| Formula | Space group | Case | Theory | Remark | Highest zone-center phonon [cm⁻¹] |
|---|---|---|---|---|---|
| trigonal CaZn2P2 | P-3m1 | - | DFT-PBEsol | without LO-TO splitting | 300 |
| tetragonal ordered Ga0.5Al0.5N | P4/mmm | - | DFT-r2SCAN | without LO-TO splitting | 675 |
| β-CoAl | - | +2.25% strain along the [110] axis, no transverse cell relaxation | DFT-r2SCAN | without LO-TO splitting | 350 |
| hexagonal ordered WGe0.5Si0.5 | P-6m2 | - | DFT-r2SCAN | without LO-TO splitting | 431 |
| hexagonal HfGeN2 | P-6m2 | - | PET-OMAD-S (machine-learned potential) | without LO-TO splitting | 563 |
| orthorhombic InBr | Cmcm | - | PET-OMAD-S (machine-learned potential) | without LO-TO splitting | 97 |
| hexagonal IrCu | P-6m2 | - | PET-OMAD-S (machine-learned potential) | without LO-TO splitting | 246 |
| antifluorite K2S | - | - | DFT-PBEsol | without LO-TO splitting | 168 |
| trigonal Ta2B | P-3m1 | - | PET-OMat-S (machine-learned potential) | without LO-TO splitting | 635 |
| TaCuNiAl | P4mm | - | SevenNet-0 (machine-learned potential) | doubtful: it relaxed to a cell whose proportions differ from the given one's by over 8%; without LO-TO splitting | 314 |
| rock-salt ScBi | Fm-3m | - | DFT-PBEsol | without LO-TO splitting | 196 |
| rhombohedral LuBSe3 | R-3c | - | DFT-PBEsol | without LO-TO splitting | 727 |